DFT results

When Ti on Hf's site next to Zr on Hf's site in monoclinic HfO2 [P21/c] (charge -2, spin 1, about C1 symmetry, nucleus: Hf with 7 O at 2.05 to 2.27 Å, 3.39 Å from the atom with the most spin) is calculated with r²SCAN on HSE06 geometries (remark: hardly checked against measurements for such a metal; the isotropic part lacks core polarization), the isotropic hyperfine coupling constant of ¹⁷⁷Hf is 1.96 MHz and the ¹⁷⁷Hf anisotropic hyperfine parameter b (A∥ = a + 2b) is -0.13 MHz.